Computed values

Cd2O6SnTi (space group R3) was studied in MACE-MPA-0 (machine-learned potential), where its cell volume per atom equals 12.9 Å³/atom.